Computed values

[r2SCAN+SOC] GaHf2C in R3m, rhombohedral (remark: doubtful: the average over energy may be far from the value at the Fermi level itself, and can even change the other way): density of states within about 0.2 eV of the Fermi level = 0.243 states/eV per atom
[OFR2] Ni3In2Bi in P6/mmm: density of states within about 0.2 eV of the Fermi level = 0.707 states/eV per atom
[BEEF-vdW] indium pyrosilicate in C2/m, monoclinic, -0.8% uniaxial deformation along [001]: calculated smallest direct gap = 3.121 eV
[PBEsol] Sc4SiGeS2 in P2/m, monoclinic: formation energy = -1.39 eV per atom